DFT results

Q: What does r2SCAN give for Y₂PdPt (P2₁/m)?
A: The ρλ figure of merit along the worst transport axis is 22.9 ×10⁻¹⁶ Ω m².

Task: estimate the r2SCAN result for BaAg₂InGa (Imm2).
Answer: ρλ figure of merit along the worst transport axis 22.4 ×10⁻¹⁶ Ω m²

Q: What does r2SCAN give for Sr₂PtAu₃In₄ (P4̄m2)?
A: The ρλ figure of merit along the worst transport axis is 32.9 ×10⁻¹⁶ Ω m².

Q: What does r2SCAN give for ScHf₂NbN₄ (P2/m)?
A: The ρλ figure of merit along the worst transport axis is 14.0 ×10⁻¹⁶ Ω m².

Task: estimate the r2SCAN result for Sr₃Rh₂P (R3̄c).
Answer: ρλ figure of merit along the worst transport axis 124 ×10⁻¹⁶ Ω m²

Task: estimate the r2SCAN result for Fe₂Pd₃Ag (P4/mmm).
Answer: ρλ figure of merit along the worst transport axis 12.6 ×10⁻¹⁶ Ω m² and spin polarization of the current 45 %

Q: What does r2SCAN give for CaLaNi₄Ge₄ (P4/mmm)?
A: The ρλ figure of merit along the worst transport axis is 13.5 ×10⁻¹⁶ Ω m².

Q: What does r2SCAN give for BaYZn₂Ge₂ (P6₃/mmc)?
A: The ρλ figure of merit along the worst transport axis is 77.6 ×10⁻¹⁶ Ω m² and the spin polarization of the current is 34 %.

Q: What does r2SCAN give for Sc₂Pd₂Sn (R3̄m)?
A: The ρλ figure of merit along the worst transport axis is 176 ×10⁻¹⁶ Ω m².

Q: What does r2SCAN give for Sc₈As₄S₃ (C2/m)?
A: The ρλ figure of merit along the worst transport axis is 27.0 ×10⁻¹⁶ Ω m².

Q: What does r2SCAN give for PdPtSi (Pnma)?
A: The ρλ figure of merit along the worst transport axis is 44.8 ×10⁻¹⁶ Ω m².

Task: estimate the r2SCAN result for Ni12ZnIn3 (P4/mmm).
Answer: ρλ figure of merit along the worst transport axis 16.5 ×10⁻¹⁶ Ω m² and spin polarization of the current 24 %

Q: What does r2SCAN give for YMgRh (Pnma)?
A: The ρλ figure of merit along the worst transport axis is 21.8 ×10⁻¹⁶ Ω m².

Q: What does r2SCAN give for La5Rh2Ge5 (C2/m)?
A: The ρλ figure of merit along the worst transport axis is 56.2 ×10⁻¹⁶ Ω m².

Task: estimate the r2SCAN result for Sc₃Ni₈Sn (P3m1).
Answer: ρλ figure of merit along the worst transport axis 31.8 ×10⁻¹⁶ Ω m²

Q: What does r2SCAN give for SrMgAgIn2 (Imm2)?
A: The ρλ figure of merit along the worst transport axis is 14.6 ×10⁻¹⁶ Ω m².

Task: estimate the r2SCAN result for YNi₄Zn₈ (I4/mmm).
Answer: ρλ figure of merit along the worst transport axis 14.8 ×10⁻¹⁶ Ω m²

Task: estimate the r2SCAN+rVV10 result for Y₃BiAs (Pnma).
Answer: ρλ figure of merit along the worst transport axis 82.4 ×10⁻¹⁶ Ω m²

Task: estimate the r2SCAN result for Ni₂RhPtGe₂ (P4mm).
Answer: ρλ figure of merit along the worst transport axis 16.1 ×10⁻¹⁶ Ω m²

Task: estimate the r2SCAN result for HoCo₁₂B₆ (R3̄m).
Answer: ρλ figure of merit along the worst transport axis 17.3 ×10⁻¹⁶ Ω m² and spin polarization of the current 53 %

Task: estimate the r2SCAN result for CaZrZn₂ (P4/mmm).
Answer: ρλ figure of merit along the worst transport axis 43.1 ×10⁻¹⁶ Ω m²

Task: estimate the r2SCAN result for BaNi₂Ir (R3̄m).
Answer: ρλ figure of merit along the worst transport axis 111 ×10⁻¹⁶ Ω m² and spin polarization of the current 35 %

Task: estimate the r2SCAN result for Sc₃Zr₂Cu₃ (Immm).
Answer: ρλ figure of merit along the worst transport axis 22.2 ×10⁻¹⁶ Ω m²

Task: estimate the r2SCAN result for Ni₃Cu (Pmmm).
Answer: ρλ figure of merit along the worst transport axis 7.77 ×10⁻¹⁶ Ω m² and spin polarization of the current 56 %

Task: estimate the r2SCAN result for ScRhIrZn (Pmmm).
Answer: ρλ figure of merit along the worst transport axis 12.5 ×10⁻¹⁶ Ω m²

Task: estimate the r2SCAN+rVV10 result for Y6AuTe3S2 (C2/m).
Answer: ρλ figure of merit along the worst transport axis 35.4 ×10⁻¹⁶ Ω m²

Q: What does r2SCAN give for Ta4Nb5Rh (P4/mmm)?
A: The ρλ figure of merit along the worst transport axis is 13.4 ×10⁻¹⁶ Ω m².

Task: estimate the r2SCAN result for Rh2GaAl8 (C2/m).
Answer: ρλ figure of merit along the worst transport axis 25.5 ×10⁻¹⁶ Ω m²

Q: What does r2SCAN give for TiCo₄Ge₆ (I4̄2m)?
A: The ρλ figure of merit along the worst transport axis is 28.1 ×10⁻¹⁶ Ω m².

Task: estimate the r2SCAN result for PdIn₄Ga (I4₁/amd).
Answer: ρλ figure of merit along the worst transport axis 14.5 ×10⁻¹⁶ Ω m²

Task: estimate the r2SCAN result for Ta6CoRu5 (C2/m).
Answer: ρλ figure of merit along the worst transport axis 30.8 ×10⁻¹⁶ Ω m²

Q: What does r2SCAN give for Y6C2O3N (C2/m)?
A: The ρλ figure of merit along the worst transport axis is 29.1 ×10⁻¹⁶ Ω m².